Simulation summary

N vacancy near the interface of pseudomorphic Al0.5Ga0.5N on GaN(0001), 6.1 Å from interface 1 into the Al0.5Ga0.5N facing the Ga-polar (0001) face of GaN, bonded to 2 Al plus 2 Ga / DFT-HSE06 (remark: one site in one model; one charge is only metastable; this method missed its lab check) / E(0/-1) − EV, with EV of Al0.5Ga0.5N 3.79 eV / (0/-1) charge transition level below the CBM of Al0.5Ga0.5N 0.35 eV